First-principles data

NbSnS3Se [Pm, #6] was studied in EV93, where its density of states within about 0.2 eV of the Fermi level equals 0.440 states/eV per atom.
Ba4AsS3 [Pm-3m, #221] (under biaxial strain of +3.6% in the (111) plane) was studied in vdW-DF-cx, where its density of states within about 0.2 eV of the Fermi level equals 0.553 states/eV per atom.
Within HSE, TaMoTe4 [Amm2] is found to have a density of states within about 0.2 eV of the Fermi level of 0.361 states/eV per atom.
Within PBEsol+SOC, La2FeTe [R-3m, #166] (using the La2GaTe cell parameters) is found to have a density of states within about 0.2 eV of the Fermi level of 1.670 states/eV per atom, a largest spin moment on one atom of 2.166 μB and a largest orbital moment on one atom, in size of 0.119 μB.
Si2CSn [Pmm2, #25] (at 4.5 gigapascals) was studied in HSE (remark: doubtful: the average over energy may be far from the value at the Fermi level itself, and can even change the other way), where its density of states within about 0.2 eV of the Fermi level equals 0.298 states/eV per atom.
Ni3Cu5 [P4mm, #99] (ε = +2% along [110], all other strain components zero) was studied in r²SCAN, where its density of states within about 0.2 eV of the Fermi level equals 0.860 states/eV per atom, its energy relative to the unstrained cell equals 3.668 meV/atom and its uniaxial stress, positive in tension equals 5.446 GPa.
Within PBEsol+SOC, TaIr2 [Fd-3m, #227] (using the TaCo2 cell parameters) is found to have a density of states within about 0.2 eV of the Fermi level of 0.763 states/eV per atom.
Within PBEsol+SOC, Mn2B [I4/mcm, #140] is found to have a density of states within about 0.2 eV of the Fermi level of 0.824 states/eV per atom.
Within LDA, Y2TiCu6 [P6/mmm, #191] is found to have a density of states within about 0.2 eV of the Fermi level of 0.852 states/eV per atom.
Mn6GaGe [P4/mmm] (+2% biaxial strain in the (100) plane) was studied in r²SCAN+rVV10, where its density of states within about 0.2 eV of the Fermi level equals 0.689 states/eV per atom, its spin polarisation near the Fermi level equals -9.19 %, its largest spin moment on one atom equals 3.847 μB, its energy relative to the unstrained cell equals 4.391 meV/atom and its mean in-plane stress, positive in tension equals 2.557 GPa.
In2PSb [P-4m2] (at 1.5 GPa) was studied in LDA (remark: doubtful), where its density of states within about 0.2 eV of the Fermi level equals 0.384 states/eV per atom.
Measurements on Mn0.50Zn0.50 (alloy, β1, CsCl type, Pm-3m) find an ordered moment of 3.4 μB (for Mn, canted, total Mn moment, neutron diffraction). MnZn [P4/mmm, #123] was studied in vdW-DF-cx+SOC, where its density of states within about 0.2 eV of the Fermi level equals 0.732 states/eV per atom, its largest spin moment on one atom equals 2.781 μB and its largest orbital moment on one atom, in size equals 0.011 μB.
Within r²SCAN, IrTi4Al5 [P4/mmm, #123] is found to have a density of states within about 0.2 eV of the Fermi level of 0.747 states/eV per atom, a shear modulus (Hill average) of 84.20 GPa, a Young's modulus (Hill average) of 209.0 GPa, an elastic constant C11 of 254.4 GPa, an elastic constant C12 of 62.73 GPa and an elastic constant C13 of 100.9 GPa.
Within rev-vdW-DF2, Sn2VSe4Te2 [P3m1, #156] (remark: doubtful: it relaxed to a cell whose proportions differ from the given one's by over 8%) is found to have a density of states within about 0.2 eV of the Fermi level of 0.486 states/eV per atom.
Hf2Nb2WC5 [R3m, #160] (under biaxial strain of +1.6% in the (0001) plane) was studied in HSE12s, where its density of states within about 0.2 eV of the Fermi level equals 0.206 states/eV per atom, its energy relative to the unstrained cell equals 11.78 meV/atom and its mean in-plane stress, positive in tension equals 10.20 GPa.
Within r²SCAN+rVV10, Ba2N [R-3m] is found to have a density of states within about 0.2 eV of the Fermi level of 0.557 states/eV per atom and a mean Fermi velocity of 3.015 10⁵ m/s.